- CaMgSb2 [Pmmn], (100) surface, 10.9 Å film: HISS workfunction 4.21 eV
- ZrNb2MoN4 [P3m1, No. 156], point defect Vac_{N} (q = 0) (next to 3 Mo and 3 Nb), simulation box of 32 atoms: r²SCAN density of states within about 0.4 eV of the Fermi energy 0.414 states/eV per atom
- Ag3Al5 [Cm, No. 8], (010) slab, film thickness 7.3 Å: r²SCAN mean nearest-neighbour distance 2.684 Å, geometric slab thickness excluding atomic radii 5.910 Å, shortest interatomic distance 2.648 Å
- Co3PdN [Pm-3m], neutral N vacancy, 40-atom cell: GGA-PBEsol density of states within about 0.4 eV of the Fermi energy 1.095 states/eV per atom, electron spin polarization in an energy window around EF -60.91 %, total spin magnetic moment of the cell 40.8 μ_B, maximum spin magnetic moment on a single atom 1.807 μ_B
- Nb2CrMn [Fm-3m]: r²SCAN density of states within about 0.4 eV of the Fermi energy 0.756 states/eV per atom
- InAl2As3 [Pmn21, No. 31], (010) slab, film thickness 12.4 Å: r²SCAN computed lowest direct band-gap energy E_dir 1.682 eV
- SrAg2GaSn [Imm2, No. 44], (010) slab, film thickness 4.5 Å: r²SCAN+SOC computed band gap 0.00 eV
- W2Co [I4/mcm, No. 140], (101) slab, film thickness 7.4 Å: GGA-PBEsol density of states within about 0.2 eV of the Fermi energy 1.101 states/eV per atom
- TaNbMoP3 [Amm2, No. 38], point defect Hf_{Nb}, on 1 of 5 sublattice sites: r²SCAN+rVV10 density of states within about 0.4 eV of the Fermi energy 0.262 states/eV per atom
- Sr2NiO3Cl [P4/nmm, No. 129], (100) slab, film thickness 3.8 Å: r²SCAN workfunction 5.31 eV
- La3CoBi [R-3m, No. 166], point defect In_{Bi}, on 1 of 7 sublattice sites: LDA (remark: doubtful: it includes the strain energy of another functional's geometry) energy of substitution 0.97 eV
- NiAuAgIn2 [P3m1, No. 156], (11-20) slab, film thickness 6.6 Å: r²SCAN workfunction 4.45 eV
- In4Ga3Sb7 [R3], neutral Ga vacancy, 28-atom cell: HSE computed largest gap near EF 0.343 eV, computed E_gap (HOMO-LUMO) 0.000 eV
- CoCu4Al5 [C2/m, No. 12], (100) slab, film thickness 15.0 Å: r²SCAN+rVV10 workfunction 4.23 eV
- UHg2 [P6/mmm, No. 191], (10-11) slab, film thickness 9.8 Å: MS-B86bl (remark: doubtful: it includes the strain energy of another functional's geometry) surface energy σ 0.97 J m-2
- Ca4Mg2Pd5AuAs8 [P-42m, No. 111], large pair separation: HSE (remark: doubtful: it includes the strain energy of another functional's geometry) energy of the pair relative to the two isolated defects 0.035 eV
- MgHfNi4 [F-43m], neutral Hf vacancy, 24-atom cell: AM05 density of states within about 0.4 eV of the Fermi energy 0.901 states/eV per atom
- SrCu2O3 [Cmmm, No. 65], point defect C_{O} (6-fold site), 16.7% C substitution: LDA density of states within about 0.4 eV of the Fermi energy 0.476 states/eV per atom
- SrAuBi [F-43m], neutral Bi-on-Au antisite, 24-atom cell: GGA-PBEsol density of states within about 0.4 eV of the Fermi energy 0.328 states/eV per atom
- Pt10CdSbSi2 [I4/mmm, No. 139]: r²SCAN average volume per atom 15.9 Å3/atom
- Co3Ni8 [C2/m, No. 12], point defect Zn_{Co} (next to 4 Co and 8 Ni), 16.7% Zn substitution: GGA-PBEsol density of states within about 0.4 eV of the Fermi energy 1.254 states/eV per atom, electron spin polarization in an energy window around EF -66.22 %, total spin magnetic moment of the cell 17.89 μ_B, maximum spin magnetic moment on a single atom 1.716 μ_B
- Sr5Ag3 [Fmmm, No. 69], point defect Vac_{Sr} (q = 0) (4-fold site), supercell of 32 atoms, under strontium-rich conditions: r²SCAN+D3(BJ) defect formation enthalpy ΔHf 0.88 eV
- RbMgAgTe2 [I-4m2], (100) surface, 6.7 Å film: r²SCAN conduction band minimum below the vacuum level 2.76 eV
- TaSn2S3Se3 [P3m1, No. 156], point defect Vac_{Ta} (q = 0), simulation box of 36 atoms: r²SCAN+D3(BJ) density of states within about 0.4 eV of the Fermi energy 0.164 states/eV per atom
- HfPt4S4Se6 [C2/m, No. 12], point defect Vac_{Se} (q = 0) (site 3 of 3), 30 atoms per supercell, pure elements as reference: r²SCAN+D3(BJ) defect formation enthalpy ΔHf 2.21 eV
- ScTi2Sb [Cmcm, No. 63], (001) slab, film thickness 8.0 Å: r²SCAN mean nearest-neighbour distance 2.822 Å, geometric slab thickness excluding atomic radii 6.467 Å, shortest interatomic distance 2.736 Å
- ScZr3Zn8 [P3m1], neutral Zn-on-Zr antisite (next to 3 Sc, 12 Zn and 1 Zr), 36-atom cell, from the pure elements: HSE (remark: doubtful: it includes the strain energy of another functional's geometry) defect formation enthalpy ΔHf -0.21 eV
- MnGa2O4 [I-4, No. 82], point defect Al_{Ga} (site 2 of 2), on 1 of 10 sublattice sites: HISS computed largest gap near EF 3.799 eV, computed E_gap (HOMO-LUMO) 3.799 eV, total spin magnetic moment of the cell 25 μ_B, maximum spin magnetic moment on a single atom 4.335 μ_B
- Hf3SnSe6Te2, point defect Br_{Te} (next to 3 Hf) in a sheet, on 1 of 6 sublattice sites: r²SCAN density of states within about 0.4 eV of the Fermi energy 0.130 states/eV per atom
- Sc6CuTe2 [P-62m, No. 189]: SCAN density of states within about 0.4 eV of the Fermi energy 1.029 states/eV per atom
- ordered Hf1.5Ti0.5MoC2N [C2, No. 5]: GGA-PBEsol average volume per atom 11.0 Å3/atom
- Ta5Te2 [I4/mmm, No. 139], two-dimensional crystal, 2L: r²SCAN+D3(BJ) mean nearest-neighbour distance 2.871 Å, thickness d from the bottommost to the topmost atom 21.67 Å, mean interlayer spacing ⟨d⟩ 12.45 Å